First-principles data

Crystal  Space group  System  Method  Remark  Result
Ir(111) with a quarter monolayer of O adsorbed at fcc hollows in a (2×2) pattern  -  O atom (bonded to 3 Ir of the surface) of reacted N2O (split into N2 (on Ir) and O (on Ir)), adsorbate coverage of 0.98 per nm²  r2SCAN ΔSCF on r2SCAN+rVV10 geometries  other products may be lower  core-level O 1s binding energy (from the Fermi level, calibrated to one measured line) 529.83 eV
amorphous In-Ga-Zn oxide (In:Ga:Zn = 5:1:3)  -  O atom (bonded to 1 In, 1 Ga and 1 Zn at 1.88 to 2.11 Å), defect-free, quenched sample 3  r2SCAN with semicore states  such values missed their lab check; a learned potential made the glass  quadrupole coupling C_Q of ¹⁷O 5.64 MHz
PF2 on Ru/Si-terminated RuSi(110) (CsCl prototype)  -  -  rev-vdW-DF2  -  net Bader charge on the adsorbate -0.13 e; work function change on adsorption (one adsorbate per 0.97 nm²) 0.25 eV; highest harmonic wavenumber of the adsorbate 791 cm-1
Mo  Im-3m, cubic  Ga on Mo's site at the 1/2⟨111⟩ screw dislocation, b = 1/2⟨111⟩, line direction ⟨111⟩, defect spacing of 8.1 Å along the line  DFT (PBEsol)  -  distance from Ga to its nearest atom (at the core) 2.64 Å; Löwdin charge of Ga (at the core) -0.85 e; distance of its best site from the core's centre 1.6 Å; excess Voronoi volume of its best site in the clean core 3.3 %
amorphous oxide of Ga and Zn in the atomic ratio 1:1  -  Zn atom (bonded to 4 O at 1.92 to 2.46 Å), defect-free quenched configuration #1  r2SCAN with semicore states  such values missed their lab check; a learned potential made the glass  quadrupole coupling C_Q of ⁶⁷Zn 37.3 MHz
otherwise H-terminated GaN(0001)  -  reaction NH3(g) + CH3* → NH2* + CH4(g) (exchange with a surface group; the molecule's H atom bonds to the surface group's C atom, and the rest of the molecule stays on the surface) at a surface In atom next to Ga, H adatoms at 0.75 per surface atom, one of them on an adjacent Ga, 1.05 nm² cell  transition-state theory on rev-vdW-DF2//r2SCAN+rVV10  not checked against measurements  log10 of the rate of crossing the barrier in s⁻¹ (from the gas at 1 Torr, per free site, 700 °C) 3.0; log10 of the rate of crossing the barrier in s⁻¹ (from the gas at 1 Torr, per free site, 900 °C) 2.9; log10 of the rate of crossing the barrier in s⁻¹ (from the gas at 1 Torr, per free site, 1100 °C) 2.8; log10 of the rate constant of crossing the barrier in s⁻¹ (from the adsorbed state, 700 °C) 6.2; log10 of the rate constant of crossing the barrier in s⁻¹ (from the adsorbed state, 900 °C) 7.3; log10 of the rate constant of crossing the barrier in s⁻¹ (from the adsorbed state, 1100 °C) 8.2
β-ZrF4(100)  -  reaction Zr* + 4 F* + 4 Hhfac(g) → Zr vacancy + Zr(hfac)4(g) + 4 HF(g) at a top Zr atom (originally bonded to 6 F), 1.54 nm² cell  RPBE//r2SCAN+rVV10  r2SCAN+rVV10 missed its lab check on which materials etch  overall reaction energy per atom removed 2.05 eV
SiMe3(NMe2) adsorbed on Si(100)-(2×1), with one NH2 and one H on each dimer, and every NH2 on the same side of the row  -  coverage 0.85 per nm², intact  ωB97M-V//r2SCAN+rVV10  not checked against measurements  adsorption energy (negative if bound) -0.61 eV